Simulation summary

At the GGA-PBEsol level, CuZnGe [F$\bar{4}$3m, no. 216] shows a formation energy of 0.00 eV per atom.